Simulation summary

crystal, space group, theory, net magnetic moment [μB/atom]
Tl2SnTeO6, "P-31c, #163", r²SCAN, 0.00
ScZrBi, "I4/mmm, #139", r²SCAN, 0.00